{"compound": "TaW5Mo", "space_group": "Fmm2", "system": "(100) surface, 7.9 Å film", "method": "MACE-MPA-0 (machine-learned potential)", "surface energy [J/m²]": 3.73}
{"compound": "TiAl3-type Pd3In", "space_group": "I4/mmm", "system": "Sc substituting for Pd (site 2 of 2), 1 in 24", "method": "PET-OMAD-S (machine-learned potential)", "substitution energy [eV]": -1.42}
{"compound": "AgGa2Al5", "space_group": "C2/m", "system": "Cu substituting for Ag, 1 in 4", "method": "PBEsol", "density of states within about 0.4 eV of the Fermi level [states/eV per atom]": 0.349}
{"compound": "trigonal Ti3InS6", "space_group": "No. 164", "system": "S-site Cl (ClS) (site 1 of 3), sublattice concentration 1/24", "method": "HSE06", "density of states within about 0.4 eV of the Fermi level [states/eV per atom]": 0.335}
{"compound": "Mo2GaC MAX phase", "space_group": "P63/mmc", "system": "V substituting for Mo, 1 in 16", "method": "r2SCAN+SOC", "substitution energy [eV]": -0.99}
{"compound": "(100) tetragonal PdNi4 surface", "space_group": "No. 139", "system": "8.9 Å thick", "method": "r²SCAN", "density of states within about 0.2 eV of the Fermi level [states/eV per atom]": 0.928, "spin polarisation near the Fermi level [%]": -66.81, "largest spin moment on one atom [μB]": 1.034}
{"compound": "majindeite (Mg2Mo3O8)", "method": "HSE06", "remark": "doubtful: it includes the strain energy of another functional's geometry", "energy of formation [eV per atom]": -2.20}
{"compound": "HfSnSSe3", "system": "ultrathin sheet", "method": "r²SCAN", "electron affinity [eV]": 5.47}